Calculated properties

Cs2Th(SH)2S2 [P-1, No. 2]
functional: r2SCAN+rVV10 shifted to the HSE06 gap
onset of direct absorption at 1 per μm: 3.75 eV
calculated onset above band gap: 0.24 eV
onset of direct absorption at 10 per μm: 4.41 eV
direct absorption at 589 nm: 0.00 per μm
efficiency of an ideal solar cell 0.5 μm thick by direct absorption: 0.4 %

Li2PbSiS4 [I-42m]
functional: r2SCAN shifted to the HSE06 gap
onset of direct absorption at 1 per μm: 3.10 eV
calculated onset above band gap: 0.05 eV
onset of direct absorption at 10 per μm: 3.24 eV
direct absorption at 589 nm: 0.00 per μm
efficiency of an ideal solar cell 0.5 μm thick by direct absorption: 3.4 %